Relaxed structures from a DFT study of interstitial C near the interface of SiO2 on the polar faces of 4H-SiC (model 3)

They can include metastable forms and reference structures, such as a clean host or a free molecule. Learned potentials proposed many of the starting structures, and made any amorphous part.

A periodic cell (C92H8O62Si119, charge +1, net moment 1 μB), relaxed in r2SCAN:
281
Lattice="11.0972 0 0 -0.4268 11.089 0 -0.2774 0.1456 26.3739" pbc="T T T"
C 4.109 4.498 0.598
C 3.264 7.487 0.584
C 0.026 0.053 0.732
C 8.018 0.79 0.656
C 5.017 1.527 0.687
C 1.949 2.183 0.736
C 10.119 3.013 0.713
C 7.12 3.764 0.661
C 1.145 5.222 0.732
C 6.301 6.71 0.744
C 5.497 9.647 0.663
C 9.288 5.967 0.777
C 0.323 8.174 0.777
C 8.499 8.987 0.806
C 2.404 10.413 0.824
Si 3.705 2.755 1.228
Si 9.759 1.265 1.261
Si 6.724 2.03 1.3
Si 0.713 3.5 1.325
Si 8.836 4.243 1.306
Si 5.837 4.984 1.293
Si 2.854 5.741 1.261
Si 8.018 7.205 1.328
Si 5.002 7.942 1.291
Si 4.178 10.887 1.272
Si -0.116 6.457 1.356
Si 2.016 8.658 1.366
Si 10.218 9.446 1.395
Si 7.162 10.186 1.358
Si 1.61 0.545 1.61
C 9.723 1.276 3.186
C 6.72 2.022 3.187
C 3.716 2.761 3.155
C 0.742 3.498 3.216
C 8.848 4.236 3.2
C 5.853 4.981 3.182
C 2.878 5.731 3.17
C -0.103 6.459 3.239
C 8.011 7.217 3.215
C 5.004 7.941 3.187
C 7.159 10.163 3.229
C 4.162 10.888 3.187
C 2.034 8.667 3.25
C 10.171 9.426 3.271
C 1.608 0.543 3.398
Si 6.295 0.299 3.839
Si 8.433 2.51 3.826
Si 5.431 3.257 3.81
Si 2.453 4.002 3.82
Si 10.558 4.737 3.849
Si 7.57 5.476 3.826
Si 4.579 6.216 3.823
Si 6.718 8.432 3.838
Si 3.339 1.048 3.876
Si 0.304 1.794 3.897
Si 1.605 6.944 3.863
Si 9.72 7.696 3.869
Si 3.738 9.169 3.852
Si 0.761 9.886 3.937
Si 8.873 10.653 3.863
C 6.3 0.294 5.732
C 8.436 2.511 5.725
C 5.442 3.256 5.71
C 2.462 4 5.725
C 10.572 4.738 5.744
C 7.577 5.475 5.723
C 4.587 6.216 5.72
C 6.722 8.427 5.733
C 3.74 9.173 5.748
C 3.329 1.045 5.763
C 0.321 1.787 5.776
C 1.612 6.95 5.755
C 9.72 7.694 5.76
C 0.762 9.9 5.81
C 8.869 10.646 5.755
Si 6.724 2.021 6.344
Si 8.864 4.242 6.35
Si 5.867 4.983 6.344
Si 1.613 0.552 6.4
Si 9.714 1.283 6.377
Si 3.743 2.772 6.364
Si 0.759 3.513 6.379
Si 2.89 5.72 6.371
Si -0.094 6.463 6.382
Si 8.009 7.199 6.361
Si 5.016 7.935 6.366
Si 2.044 8.668 6.405
Si 10.145 9.413 6.406
Si 7.157 10.147 6.364
Si 4.173 10.893 6.378
C 6.724 2.019 8.227
C 3.738 2.772 8.248
C 8.875 4.247 8.232
C 5.866 4.985 8.232
C 8.018 7.201 8.245
C 1.611 0.554 8.293
C 9.721 1.28 8.252
C 0.767 3.513 8.268
C 2.888 5.724 8.263
C -0.085 6.474 8.273
C 5.014 7.933 8.256
C 2.042 8.674 8.294
C 10.15 9.418 8.296
C 7.161 10.139 8.252
C 4.167 10.891 8.261
Si 7.161 3.752 8.834
Si 10.996 0.057 8.926
Si 8.013 0.781 8.858
Si 5.009 1.535 8.872
Si 2.047 2.282 8.918
Si 10.153 3.003 8.871
Si 4.158 4.487 8.889
Si 1.188 5.238 8.912
Si 9.306 5.978 8.877
Si 6.313 6.711 8.867
Si 3.313 7.437 8.923
Si 0.338 8.194 8.942
Si 8.449 8.914 8.915
Si 5.45 9.656 8.883
Si 2.464 10.4 8.918
C 8.01 0.771 10.73
C 10.157 2.995 10.749
C 7.168 3.756 10.699
C 6.324 6.715 10.746
C -0.105 0.065 10.835
C 5.001 1.535 10.758
C 2.052 2.289 10.827
C 4.152 4.489 10.786
C 1.185 5.242 10.812
C 9.327 5.983 10.762
C 3.308 7.433 10.835
C 8.464 8.904 10.826
C 5.449 9.65 10.769
C 2.464 10.406 10.814
C 0.349 8.209 10.862
Si 6.729 2.024 11.285
Si 8.888 4.248 11.31
Si 5.88 4.987 11.313
Si 1.615 0.561 11.442
Si 9.676 1.296 11.419
Si 0.747 3.518 11.414
Si 8.033 7.159 11.431
Si 5.031 7.92 11.397
Si 7.163 10.139 11.382
Si 4.179 10.893 11.398
Si 3.767 2.779 11.475
Si 2.879 5.704 11.483
Si -0.077 6.48 11.464
Si 2.061 8.698 11.5
Si 10.16 9.436 11.505
C 6.728 2.004 13.097
C 8.918 4.259 13.133
C 5.865 4.993 13.132
C 1.618 0.593 13.326
C 9.627 1.305 13.341
C 0.721 3.524 13.296
C 5.042 7.887 13.274
C 7.157 10.114 13.256
C 4.206 10.89 13.285
C -0.049 6.493 13.384
C 8.043 7.112 13.355
C 2.099 8.728 13.444
C 3.801 2.783 13.464
C 2.875 5.684 13.45
C 10.172 9.459 13.458
Si 6.342 0.338 13.77
Si 0.251 1.801 13.841
Si 6.761 8.355 13.838
Si 3.37 1.024 13.935
Si 8.297 2.66 13.86
Si 5.658 3.306 13.898
Si 10.525 4.767 13.888
Si 7.549 5.272 13.882
Si 4.643 6.147 13.877
Si 9.728 7.689 14.011
Si 3.878 9.171 13.983
Si 8.807 10.661 13.967
Si 2.397 3.921 14.054
Si 1.658 7.005 14.051
Si 0.814 9.997 14.067
C 7.178 3.737 15.113
O 6.488 0.549 15.391
O 0.093 1.871 15.454
O 10.222 4.841 15.52
O 4.861 5.956 15.495
H 9.712 7.666 15.495
O 6.749 8.247 15.464
O 3.422 0.819 15.56
O 4.282 9.165 15.617
O 8.526 10.667 15.607
O 2.05 3.647 15.69
O 1.759 7.208 15.694
O 0.99 10.246 15.716
H 7.184 3.744 16.198
Si 7.191 11.111 16.412
Si 1.009 2.652 16.525
Si 5.616 8.758 16.497
Si 2.375 0.159 16.606
Si 10.515 4.885 17.105
Si 4.719 6.08 17.089
O 1.701 1.453 17.346
Si 1.849 6.778 17.253
O 6.427 9.949 17.273
O 8.046 1.269 17.36
O -0.017 3.421 17.517
O 0.599 5.856 17.53
O 3.188 5.936 17.524
O 5.268 7.553 17.522
O 5.485 4.87 17.827
O 2.64 10.492 17.841
O 9.311 5.48 18.021
O 1.781 7.865 18.451
O 5.405 0.54 18.708
Si 7.752 1.796 18.828
O 7.08 3.244 19.01
Si 5.712 4.12 19.232
Si 9.591 6.251 19.448
O 10.46 7.634 19.442
C 6.291 0.733 19.492
Si 2.509 10.526 19.453
O 4.506 3.133 19.681
Si 0.852 8.224 19.742
O 9.039 1.598 19.764
O 1.079 9.839 19.865
O 8.13 6.656 19.996
O 3.741 9.595 20
O 3.001 0.937 20.098
O 10.375 5.146 20.364
O 5.947 5.213 20.389
O 5.833 7.871 20.51
Si 3.783 2.177 20.792
Si 6.741 6.562 20.802
Si 4.697 8.874 21.081
O 1.292 7.646 21.203
Si 6.162 0.54 21.428
Si 9.024 1.678 21.382
O 4.939 1.523 21.754
O 2.861 3.058 21.759
O 9.317 3.183 21.826
Si 10.297 4.472 21.83
O 5.51 10.091 21.835
O 7.551 1.193 21.898
O 10.091 0.652 21.995
O 2.664 5.678 22.11
O 3.771 8.042 22.084
Si 2.382 7.257 22.332
O 7.086 6.43 22.379
O 0.612 4.065 22.476
Si 2.212 4.23 22.657
O 9.607 5.56 22.778
O 8.725 9.631 23.246
Si 8.226 6.01 23.438
Si 9.485 11.05 23.443
O 1.96 7.6 23.894
O -0.141 11.028 24.103
O 2.661 4.171 24.225
O 8.657 7.279 24.32
O 8.999 0.836 24.436
Si 8.045 8.742 24.42
O 7.725 4.918 24.485
O 6.438 8.62 24.513
O 7.118 2.429 24.64
O 5.243 4.116 24.597
O 5.939 11.104 24.643
O 4.039 6.395 24.739
O 3.944 9.104 24.675
Si 3.886 4.814 25.105
Si 3.145 7.729 25.054
Si 7.571 0.994 25.182
Si 6.726 3.873 25.184
Si 5.367 9.672 25.183
Si 0.811 0.392 25.555
O 1.361 1.964 25.695
O 8.527 9.452 25.781
O 1.74 10.552 25.775
H 4.744 1.656 25.961
H 9.878 3.182 25.988
H 0.817 5.363 26.007
H 6.039 6.853 26.022
H 9.05 6.128 26.063
H 0.047 8.33 26.053

A periodic cell (C92H8O62Si119, charge +1, net moment 1 μB), relaxed in r2SCAN:
281
Lattice="11.0972 0 0 -0.4268 11.089 0 -0.2774 0.1456 26.3739" pbc="T T T"
C 8.001 0.793 0.621
C 4.108 4.509 0.614
C 3.268 7.496 0.566
C 5.507 9.694 0.59
C 0.035 0.058 0.726
C 5.01 1.544 0.684
C 1.951 2.195 0.747
C 10.12 3.022 0.707
C 7.114 3.77 0.662
C 1.146 5.232 0.736
C 6.309 6.723 0.731
C 9.292 5.973 0.779
C 0.327 8.179 0.779
C 8.509 8.997 0.808
C 2.409 10.418 0.827
Si 3.7 2.769 1.244
Si 9.776 1.272 1.252
Si 6.711 2.044 1.303
Si 0.719 3.509 1.329
Si 8.84 4.251 1.31
Si 5.835 4.998 1.302
Si 2.854 5.751 1.268
Si 8.027 7.21 1.331
Si 5.006 7.956 1.258
Si 7.169 10.19 1.344
Si 4.172 10.908 1.269
Si -0.111 6.463 1.364
Si 2.022 8.665 1.366
Si 10.231 9.453 1.403
Si 1.619 0.555 1.613
C 9.721 1.279 3.173
C 6.724 2.027 3.182
C 3.719 2.768 3.162
C 0.744 3.504 3.219
C 8.85 4.242 3.2
C 5.857 4.99 3.183
C 2.881 5.74 3.172
C -0.1 6.465 3.243
C 8.015 7.224 3.213
C 5.01 7.96 3.16
C 2.038 8.671 3.248
C 7.158 10.172 3.211
C 4.168 10.895 3.179
C 10.176 9.431 3.273
C 1.612 0.547 3.399
Si 6.297 0.304 3.841
Si 8.437 2.515 3.828
Si 5.434 3.265 3.817
Si 2.455 4.008 3.828
Si 7.576 5.482 3.832
Si 4.582 6.228 3.82
Si 6.722 8.439 3.834
Si 3.741 9.176 3.85
Si 3.341 1.054 3.882
Si 0.309 1.798 3.898
Si 10.563 4.741 3.856
Si 1.608 6.95 3.871
Si 9.725 7.7 3.875
Si 0.767 9.89 3.942
Si 8.877 10.656 3.861
C 6.304 0.296 5.731
C 8.44 2.512 5.724
C 5.447 3.259 5.713
C 2.466 4.003 5.729
C 10.576 4.74 5.748
C 7.582 5.478 5.725
C 4.592 6.223 5.717
C 6.725 8.431 5.728
C 3.745 9.175 5.745
C 3.334 1.046 5.766
C 0.323 1.788 5.776
C 1.615 6.953 5.76
C 9.723 7.696 5.763
C 0.766 9.902 5.812
C 8.871 10.649 5.751
Si 5.871 4.987 6.349
Si 1.616 0.553 6.406
Si 9.717 1.285 6.382
Si 6.729 2.024 6.351
Si 3.747 2.775 6.372
Si 0.762 3.515 6.386
Si 8.868 4.244 6.356
Si 2.894 5.724 6.377
Si -0.091 6.465 6.39
Si 8.012 7.202 6.366
Si 5.02 7.939 6.371
Si 2.048 8.671 6.412
Si 10.148 9.416 6.411
Si 7.16 10.15 6.369
Si 4.177 10.894 6.385
C 6.73 2.016 8.232
C 8.88 4.244 8.236
C 5.871 4.983 8.236
C 8.022 7.2 8.249
C 1.617 0.552 8.299
C 9.726 1.277 8.256
C 3.745 2.769 8.254
C 0.772 3.51 8.274
C 2.895 5.722 8.268
C -0.079 6.472 8.278
C 5.02 7.931 8.26
C 2.048 8.673 8.3
C 10.156 9.417 8.3
C 7.165 10.137 8.256
C 4.174 10.889 8.266
Si 7.165 3.75 8.842
Si 11.001 0.055 8.934
Si 8.018 0.779 8.867
Si 5.014 1.532 8.882
Si 2.052 2.279 8.927
Si 10.157 3 8.878
Si 4.163 4.485 8.898
Si 1.193 5.236 8.919
Si 9.31 5.975 8.883
Si 6.317 6.709 8.875
Si 3.319 7.435 8.932
Si 0.343 8.193 8.949
Si 8.454 8.912 8.921
Si 5.455 9.653 8.894
Si 2.47 10.399 8.927
C 8.016 0.763 10.739
C 7.173 3.749 10.707
C -0.097 0.06 10.844
C 5.008 1.527 10.769
C 2.059 2.282 10.837
C 10.163 2.988 10.757
C 4.159 4.482 10.796
C 1.193 5.236 10.82
C 9.333 5.976 10.767
C 6.33 6.707 10.755
C 3.314 7.427 10.845
C 8.47 8.899 10.833
C 5.456 9.641 10.782
C 2.471 10.401 10.824
C 0.356 8.204 10.869
Si 6.737 2.015 11.298
Si 8.895 4.24 11.318
Si 5.887 4.979 11.325
Si 9.683 1.288 11.43
Si 0.754 3.51 11.423
Si 8.04 7.151 11.438
Si 5.038 7.909 11.413
Si 7.17 10.13 11.394
Si 4.187 10.883 11.415
Si 1.623 0.553 11.455
Si 3.774 2.769 11.488
Si 2.888 5.697 11.494
Si -0.07 6.473 11.469
Si 2.068 8.693 11.511
Si 10.168 9.43 11.515
C 6.735 1.991 13.11
C 8.925 4.249 13.14
C 5.873 4.981 13.145
C 1.626 0.584 13.342
C 0.728 3.515 13.305
C 5.05 7.869 13.295
C 7.165 10.101 13.269
C 4.214 10.875 13.307
C 9.635 1.295 13.354
C -0.043 6.484 13.389
C 8.052 7.102 13.361
C 3.809 2.77 13.481
C 2.883 5.674 13.464
C 2.107 8.721 13.456
C 10.18 9.451 13.47
Si 6.351 0.324 13.789
Si 0.259 1.792 13.855
Si 8.306 2.648 13.871
Si 5.667 3.293 13.912
Si 10.532 4.758 13.895
Si 7.558 5.261 13.891
Si 4.653 6.125 13.907
Si 6.769 8.34 13.851
Si 3.378 1.009 13.961
Si 9.735 7.679 14.018
Si 3.888 9.153 14.007
Si 8.814 10.65 13.983
Si 2.405 3.912 14.064
Si 1.663 6.996 14.055
Si 0.822 9.988 14.086
C 7.189 3.726 15.125
O 6.499 0.529 15.41
O 0.104 1.867 15.468
O 10.227 4.834 15.528
O 4.867 5.887 15.529
H 9.719 7.653 15.501
O 6.761 8.215 15.477
O 3.426 0.794 15.588
O 4.292 9.124 15.646
O 8.532 10.651 15.622
O 2.059 3.644 15.701
O 1.752 7.209 15.696
O 0.995 10.238 15.738
H 7.198 3.726 16.211
Si 7.198 11.089 16.438
Si 1.021 2.651 16.537
Si 5.632 8.712 16.521
Si 2.374 0.149 16.642
Si 10.52 4.882 17.113
Si 4.71 6.019 17.128
Si 1.841 6.789 17.255
O 6.433 9.915 17.29
O 8.053 1.241 17.395
O 1.71 1.458 17.367
O 0.001 3.426 17.53
O 0.585 5.875 17.538
O 3.168 5.939 17.533
O 5.304 7.487 17.538
O 5.374 4.78 17.933
O 2.591 10.486 17.907
O 9.318 5.464 18.042
O 5.211 0.675 18.48
O 1.784 7.881 18.45
Si 7.626 1.742 18.849
O 7.116 3.259 19.044
C 6.069 0.754 19.288
Si 5.739 4.089 19.346
Si 9.61 6.239 19.461
O 10.483 7.619 19.46
Si 2.556 10.512 19.523
Si 0.873 8.214 19.757
O 8.835 1.434 19.855
O 4.677 3.048 20.012
O 8.161 6.678 20.004
O 3.799 9.573 20.024
O 1.129 9.817 19.954
O 3.117 0.872 20.274
O 10.353 5.124 20.406
O 5.977 5.262 20.425
O 5.907 7.941 20.54
Si 6.779 6.608 20.809
Si 3.893 2.062 21.052
Si 4.716 8.86 21.129
O 1.298 7.582 21.201
Si 8.908 1.616 21.444
O 9.222 3.146 21.813
Si 10.255 4.401 21.845
O 2.877 2.955 21.918
O 10.077 0.666 22.003
O 3.793 7.921 22.046
O 7.5 1.096 22.107
O 2.617 5.59 22.128
O 5.432 10.004 22.065
O 4.901 1.401 22.191
Si 2.387 7.179 22.316
O 7.127 6.49 22.391
Si 6.113 0.418 22.523
O 0.57 3.958 22.483
Si 2.165 4.157 22.712
O 9.599 5.474 22.844
O 8.777 9.63 23.25
Si 9.537 11.049 23.435
Si 8.232 6.016 23.451
O 1.968 7.561 23.877
O -0.099 11.046 24.097
O 2.592 4.183 24.294
O 8.694 7.28 24.334
O 5.888 11.192 24.325
O 9.031 0.823 24.441
Si 8.104 8.746 24.425
O 7.638 4.982 24.509
O 6.486 8.699 24.483
O 7.146 2.469 24.612
O 5.191 4.05 24.614
O 3.949 9.079 24.616
O 4.055 6.376 24.739
Si 3.141 7.701 25.036
Si 3.856 4.801 25.127
Si 5.349 9.669 25.119
Si 7.628 1.06 25.168
Si 6.689 3.898 25.198
Si 0.84 0.4 25.559
O 1.374 1.971 25.697
O 8.548 9.468 25.785
O 1.759 10.549 25.77
H 4.72 1.69 25.959
H 9.89 3.204 25.983
H 0.817 5.373 26.011
H 6.059 6.845 26.01
H 9.061 6.131 26.065
H 0.05 8.332 26.055

A periodic cell (C92H8O62Si119, charge +1, net moment 1 μB), relaxed in r2SCAN:
281
Lattice="11.0972 0 0 -0.4268 11.089 0 -0.2774 0.1456 26.3739" pbc="T T T"
C 8.017 0.8 0.64
C 4.111 4.509 0.604
C 3.263 7.495 0.585
C 0.021 0.065 0.722
C 5.014 1.536 0.684
C 1.948 2.196 0.738
C 10.119 3.023 0.711
C 7.119 3.772 0.658
C 1.145 5.232 0.735
C 6.302 6.719 0.742
C 5.496 9.656 0.655
C 9.288 5.976 0.776
C 0.321 8.181 0.776
C 8.499 9 0.798
C 2.396 10.419 0.811
Si 3.703 2.761 1.23
Si 9.76 1.275 1.256
Si 6.723 2.037 1.297
Si 0.716 3.508 1.325
Si 8.838 4.252 1.306
Si 5.84 4.993 1.297
Si 2.853 5.749 1.266
Si 8.021 7.215 1.324
Si 5.004 7.95 1.291
Si 4.171 10.895 1.264
Si -0.115 6.465 1.358
Si 2.015 8.669 1.363
Si 10.22 9.456 1.39
Si 7.163 10.195 1.353
Si 1.612 0.554 1.6
C 9.722 1.282 3.182
C 6.722 2.027 3.184
C 3.717 2.767 3.155
C 0.742 3.505 3.217
C 8.849 4.243 3.2
C 5.855 4.987 3.183
C 2.879 5.737 3.172
C -0.102 6.466 3.24
C 8.012 7.225 3.212
C 5.005 7.948 3.185
C 2.034 8.674 3.248
C 7.159 10.171 3.224
C 4.161 10.894 3.181
C 10.171 9.433 3.267
C 1.608 0.549 3.391
Si 6.295 0.304 3.836
Si 8.435 2.515 3.825
Si 5.433 3.262 3.81
Si 2.454 4.006 3.821
Si 7.574 5.482 3.826
Si 4.58 6.222 3.824
Si 6.72 8.439 3.837
Si 3.338 1.053 3.874
Si 0.306 1.798 3.894
Si 10.561 4.742 3.85
Si 1.606 6.951 3.864
Si 9.722 7.702 3.868
Si 3.738 9.175 3.851
Si 0.762 9.893 3.934
Si 8.874 10.659 3.86
C 6.302 0.297 5.731
C 8.439 2.514 5.726
C 5.445 3.258 5.712
C 2.465 4.003 5.726
C 10.574 4.742 5.746
C 7.581 5.479 5.724
C 4.59 6.22 5.722
C 6.724 8.431 5.732
C 3.742 9.176 5.748
C 3.331 1.047 5.762
C 0.322 1.789 5.776
C 1.614 6.954 5.757
C 9.722 7.698 5.76
C 0.763 9.904 5.808
C 8.87 10.65 5.754
Si 6.727 2.024 6.345
Si 5.87 4.986 6.344
Si 1.614 0.555 6.399
Si 9.716 1.286 6.377
Si 3.745 2.775 6.364
Si 0.761 3.516 6.379
Si 8.867 4.245 6.351
Si 2.891 5.723 6.37
Si -0.092 6.467 6.382
Si 8.011 7.203 6.361
Si 5.018 7.939 6.366
Si 2.045 8.672 6.405
Si 10.146 9.418 6.405
Si 7.159 10.151 6.364
Si 4.174 10.896 6.378
C 6.73 2.017 8.231
C 3.744 2.771 8.25
C 8.88 4.247 8.235
C 5.872 4.984 8.234
C 8.022 7.202 8.248
C 1.615 0.553 8.296
C 9.725 1.279 8.256
C 0.771 3.512 8.271
C 2.893 5.724 8.264
C -0.081 6.474 8.275
C 5.019 7.933 8.258
C 2.045 8.675 8.297
C 10.154 9.419 8.299
C 7.165 10.14 8.255
C 4.172 10.891 8.264
Si 7.165 3.751 8.836
Si 11 0.057 8.928
Si 8.018 0.781 8.862
Si 5.014 1.535 8.873
Si 2.051 2.281 8.917
Si 10.156 3.002 8.872
Si 4.163 4.488 8.887
Si 1.191 5.238 8.91
Si 9.31 5.977 8.877
Si 6.317 6.711 8.867
Si 3.317 7.438 8.921
Si 0.341 8.195 8.942
Si 8.452 8.915 8.916
Si 5.455 9.656 8.886
Si 2.469 10.401 8.919
C 8.017 0.767 10.74
C 7.174 3.75 10.704
C 6.33 6.711 10.749
C -0.098 0.062 10.843
C 5.01 1.531 10.764
C 2.059 2.285 10.83
C 10.163 2.99 10.755
C 4.159 4.486 10.786
C 1.191 5.239 10.814
C 9.333 5.979 10.766
C 3.314 7.431 10.837
C 8.469 8.903 10.833
C 5.457 9.647 10.777
C 2.472 10.404 10.821
C 0.353 8.207 10.867
Si 6.737 2.017 11.293
Si 8.895 4.243 11.31
Si 5.888 4.982 11.311
Si 1.622 0.557 11.444
Si 9.683 1.29 11.427
Si 0.755 3.513 11.412
Si 8.04 7.155 11.43
Si 5.038 7.915 11.397
Si 7.17 10.135 11.392
Si 4.189 10.888 11.404
Si 3.775 2.775 11.47
Si 2.886 5.701 11.476
Si -0.07 6.476 11.464
Si 2.066 8.694 11.499
Si 10.165 9.433 11.509
C 6.736 1.994 13.111
C 8.925 4.252 13.137
C 5.874 4.986 13.132
C 1.626 0.588 13.335
C 0.73 3.518 13.299
C 5.049 7.878 13.28
C 7.164 10.108 13.275
C 4.217 10.882 13.3
C 9.635 1.298 13.36
C 2.884 5.678 13.445
C -0.04 6.487 13.392
C 8.051 7.106 13.358
C 2.104 8.722 13.448
C 3.811 2.777 13.463
C 10.177 9.455 13.472
Si 6.354 0.331 13.797
Si 0.26 1.797 13.849
Si 6.768 8.345 13.841
Si 3.381 1.019 13.934
Si 8.307 2.653 13.867
Si 5.665 3.3 13.896
Si 10.535 4.759 13.884
Si 7.558 5.269 13.878
Si 4.651 6.134 13.875
Si 2.411 3.919 14.042
Si 9.735 7.681 14.015
Si 3.882 9.159 13.983
Si 8.811 10.654 13.992
Si 1.671 6.996 14.05
Si 0.82 9.989 14.068
C 7.184 3.735 15.116
O 6.509 0.539 15.426
O 0.111 1.882 15.469
O 10.235 4.82 15.523
O 4.856 5.913 15.498
H 9.716 7.653 15.5
O 6.75 8.219 15.47
O 3.437 0.819 15.567
O 4.274 9.134 15.626
O 8.527 10.657 15.641
O 2.082 3.651 15.688
O 1.803 7.193 15.699
O 0.999 10.24 15.725
H 7.176 3.764 16.202
Si 1.047 2.663 16.522
Si 5.604 8.707 16.495
Si 7.189 11.071 16.464
Si 2.38 0.161 16.597
Si 10.528 4.888 17.102
Si 4.725 6.02 17.091
Si 1.876 6.76 17.255
O 6.384 9.901 17.294
O 1.721 1.456 17.351
O 0.049 3.446 17.534
O 0.583 5.894 17.526
O 3.193 5.883 17.543
O 5.264 7.499 17.522
O 7.972 1.11 17.553
O 5.513 4.813 17.831
O 2.654 10.507 17.851
O 9.314 5.476 18.018
O 5.414 0.77 18.387
Si 8.365 2.417 18.414
O 1.82 7.845 18.469
O 6.997 3.043 19.106
Si 5.726 4.059 19.239
C 5.855 0.563 19.391
Si 9.59 6.248 19.444
O 10.465 7.627 19.433
Si 2.48 10.521 19.453
O 9.253 1.798 19.642
O 4.451 3.143 19.683
Si 0.862 8.185 19.743
O 1.09 9.804 19.889
O 8.128 6.657 19.987
O 3.807 9.679 19.961
O 2.987 0.937 20.092
O 10.361 5.136 20.36
O 5.98 5.163 20.385
O 5.806 7.823 20.482
Si 3.74 2.193 20.792
Si 6.742 6.531 20.792
Si 4.71 8.863 21.042
Si 9.092 1.727 21.235
O 1.282 7.603 21.204
Si 6.168 0.533 21.396
O 7.57 1.206 21.585
O 4.944 1.494 21.685
O 5.585 10.083 21.745
O 2.858 3.041 21.809
Si 10.291 4.485 21.84
O 10.064 0.648 21.921
O 9.321 3.187 21.855
O 3.738 8.099 22.042
O 2.709 5.681 22.116
Si 2.386 7.255 22.336
O 7.077 6.432 22.371
O 0.621 4.104 22.471
Si 2.216 4.249 22.681
O 9.598 5.582 22.77
O 8.733 9.645 23.226
Si 8.217 6.023 23.439
Si 9.47 11.083 23.394
O 1.966 7.606 23.887
O -0.164 11.096 24.074
O 2.653 4.191 24.245
O 8.647 7.298 24.31
O 8.949 0.863 24.357
Si 8.047 8.766 24.408
O 7.723 4.923 24.477
O 6.438 8.644 24.486
O 7.083 2.438 24.622
O 5.238 4.139 24.591
O 5.918 11.118 24.618
O 4.038 6.41 24.736
O 3.943 9.11 24.662
Si 3.887 4.833 25.121
Si 3.144 7.74 25.063
Si 7.553 1.008 25.168
Si 6.719 3.885 25.185
Si 5.364 9.682 25.179
Si 0.802 0.413 25.542
O 1.355 1.981 25.688
O 8.52 9.476 25.769
O 1.719 10.554 25.756
H 4.739 1.668 25.959
H 9.879 3.195 25.986
H 0.816 5.373 26.009
H 6.04 6.861 26.02
H 9.055 6.134 26.061
H 0.046 8.335 26.052
